Computed values

When Cu2SiTe3 (space group Pnma, #62) is calculated with HSE, the computed energy band gap is 1.25 eV.